clean Ru(0001), MoCl5 adsorbed on a full inhibitor layer of pyridine (bound by pyridine → pyridine*; 2.5 per nm²), less one molecule per cell,, surface cell area 1.57 nm² by transition-state theory on rev-vdW-DF2//r2SCAN+rVV10 (remark: not checked against measurements; with estimated vibrations) => Arrhenius activation energy of molecular desorption (400 °C) 5.13 eV, log10 of the rate constant of molecular desorption in s⁻¹ (250 °C) -30.8, log10 of the rate constant of molecular desorption in s⁻¹ (400 °C) -19.8, log10 of the rate constant of molecular desorption in s⁻¹ (550 °C) -12.8
Mo(110), with half a layer of O in threefold hollows (2×1), tetrakis(dimethylamido)hafnium adsorbed, 1.12 nm² cell by transition-state theory on r2SCAN+rVV10 (remark: not checked against measurements; the adsorbed molecule has a nearly broken bond) => Arrhenius activation energy of molecular desorption (250 °C) 3.22 eV, log10 of the prefactor of molecular desorption in s⁻¹ (250 °C) 23.9, log10 of the rate constant of molecular desorption in s⁻¹ (150 °C) -14.4, log10 of the rate constant of molecular desorption in s⁻¹ (250 °C) -7.1, log10 of the rate constant of molecular desorption in s⁻¹ (350 °C) -2.1, log10 of the rate constant of molecular desorption in s⁻¹ (450 °C) 1.4
a-Ta2O5 slab with 4.7 surface OH per nm², 3-hexyne adsorbed, surface cell area 1.27 nm² by transition-state theory on r2SCAN+rVV10 (remark: not checked against measurements; one patch of a glass that a learned potential made; the slab has a lower form) => Arrhenius activation energy of molecular desorption (250 °C) 0.88 eV, log10 of the prefactor of molecular desorption in s⁻¹ (250 °C) 17.1, log10 of the rate constant of molecular desorption in s⁻¹ (150 °C) 6.5, log10 of the rate constant of molecular desorption in s⁻¹ (250 °C) 8.6, log10 of the rate constant of molecular desorption in s⁻¹ (350 °C) 9.9, log10 of the rate constant of molecular desorption in s⁻¹ (450 °C) 10.9
a-Al2O3 slab with 7.2 surface OH per nm², bis(tert-butylimido)bis(dimethylamido)molybdenum adsorbed on a full inhibitor layer of aniline (bound by aniline + OH* → C6H6N* + H2O; 4.5 per nm²), less one molecule per cell,, surface cell area 1.11 nm² by transition-state theory on r2SCAN+rVV10 (remark: not checked against measurements; crowded by its periodic images; one patch of a glass that a learned potential made; the slab has a lower form; with estimated vibrations) => Arrhenius activation energy of molecular desorption (250 °C) 0.75 eV, log10 of the prefactor of molecular desorption in s⁻¹ (250 °C) 19.7, log10 of the rate constant of molecular desorption in s⁻¹ (150 °C) 10.8, log10 of the rate constant of molecular desorption in s⁻¹ (250 °C) 12.5